Computed values

Compound; Symmetry; Theory; Result
Li2WO4·H2O; P21; PBEsol; ρ_calc 3.78 g/cm³
cubic perovskite cesium calcium chloride; Pm-3m; LDA; "attenuation length at a wavelength of 30.4 nm from time-dependent DFT 52.6 nm; attenuation length at a wavelength of 58.4 nm from time-dependent DFT 14.7 nm; reflectance at a wavelength of 30.4 nm from time-dependent density functional theory 0.55 %; reflectance at a wavelength of 58.4 nm from time-dependent density functional theory 6.1 %; ratio of the absorption depth at 30.4 nm to that at 58.4 nm 3.6"
YbCoSi3; I4mm; r2SCAN; bulk resistivity at room temperature 17.7 μΩ·cm
LiCaN; Pnma; r2SCAN; "optical dielectric constant 5.28; lowest Γ-point optical vibrational wavenumber 131 cm⁻¹; highest zone-centre vibrational frequency including the LO shift 627 cm⁻¹; ω_min of the polar optical modes 241 cm⁻¹; static birefringence 0.11"
Y2Os2I; P-6m2; r2SCAN+rVV10; computed E_gap 0.00 eV
Ti3B4H; R-3m; r2SCAN; computed E_gap 0.00 eV
K2Li3Sb; P-3m1; r2SCAN; volume 37.4 Å³ per atom
CaNiCuP2; I-4m2; PBEsol; bulk resistivity at room temperature 12.2 μΩ·cm
Mg2Zn2Mo5N9; R3m; PBEsol, quasi-harmonic to first order; "αL (directional mean, 300 K, PBEsol) 6.1 ppm/K; average linear thermal expansion coefficient from 300 to 1000 K calculated with PBEsol 7.6 ppm/K; average Grüneisen parameter at room temperature (PBEsol) 1.60; αV BT (300 K, PBEsol) 4.78 MPa/K"
hafnium tritelluride; P21/m; r2SCAN+D4; volume 29.4 Å³ per atom
LiCa2Pd2; Immm; r2SCAN; bulk resistivity at room temperature 6.7 μΩ·cm
Zr3O; R32; r2SCAN+rVV10; net spin moment 0.00 Bohr magnetons per atom